compound & space group & system & method & remark & frequency below which phonons contribute 50% of κ$_{L}$ [cm^-1] & frequency below which phonons contribute 90% of κ$_{L}$ [cm^-1] \\
\hline
type-II clathrate Ge & Fd-3m & at 300 K & r²SCAN & - & 38 & 86 \\
CoGaCrO$_{4}$ & P4$_{1}$22, #91 & at 600 kelvin & r2SCAN+U & - & 68 & 128 \\
fibrous red P & P-1 & at 300 K & r2SCAN+rVV10 & - & 71 & 203 \\
MgFe$_{2}$SnO$_{6}$ & R3, #146 & at 600 kelvin & r2SCAN+U & - & 75 & 196 \\
BaTm$_{2}$S$_{4}$ & Pnma, #62 & at 300 kelvin & r2SCAN+rVV10 & - & 43 & 104 \\
CsCl-type CoSi & - & at 300 kelvin & r²SCAN & These force constants put the top of the spectrum at 397 cm⁻¹, where frozen waves give 421, so the fit is doubtful & 153 & 241 \\
Er(SeO$_{3}$)F & P2$_{1}$/c, #14 & at 300 kelvin & r²SCAN & - & 50 & 153 \\
Bi$_{2}$PdO$_{4}$ & P4/ncc, #130 & at 600 kelvin & r²SCAN & - & 35 & 133 \\
NiPtHfO$_{6}$ & P4$_{2}$nm, #102 & at 600 kelvin & r2SCAN+U & - & 58 & 170 \\
Ca2GaTaO6 & P21/c & at 600 K & r²SCAN & - & 79 & 308 \\
ZrO$_{2}$ & Pnma, #62 & at 300 kelvin & r²SCAN & - & 81 & 232 \\
Cu$_{3}$Nb$_{2}$O$_{8}$ & P$\bar{1}$, #2 & at 600 kelvin & r²SCAN & - & 64 & 221 \\
AgInGa$_{4}$Te$_{8}$ & C2, #5 & at 300 kelvin & r2SCAN+rVV10 & - & 25 & 52 \\
pyrochlore Y$_{2}$Pt$_{2}$O$_{7}$ & - & at 600 kelvin & r²SCAN & - & 54 & 138 \\
iridarsenite (IrAs$_{2}$) & P2$_{1}$/c, #14 & at 600 kelvin & r²SCAN & - & 71 & 141 \\
Nd$_{3}$BeCrS$_{7}$ & P6$_{3}$, #173 & at 300 kelvin & r²SCAN & - & 39 & 153 \\
olivine-type LiMgAsO$_{4}$ & - & at 300 kelvin & r²SCAN & - & 65 & 159 \\
Sr$_{2}$Cu$_{3}$O$_{5}$ & Cmmm, #65 & at 300 kelvin & r²SCAN & - & 77 & 238 \\
CoGaRhO$_{4}$ & P4$_{1}$22, #91 & at 300 kelvin & r2SCAN+U & - & 64 & 124 \\
NiPdO3 & R-3 & at 300 K & r2SCAN+U & - & 88 & 166 \\
K$_{4}$Hf$_{5}$O$_{12}$ & P$\bar{3}$m1, #164 & at 300 kelvin & r²SCAN & - & 61 & 223 \\
RuP$_{3}$ & P$\bar{1}$, #2 & at 300 kelvin & r²SCAN & - & 96 & 180 \\
BiScSe$_{3}$ & R3m, #160 & at 300 kelvin & r2SCAN+rVV10 & - & 34 & 92 \\
Na$_{2}$CoGeO$_{4}$ & Pmn2$_{1}$, #31 & at 600 kelvin & r2SCAN+U & - & 60 & 167 \\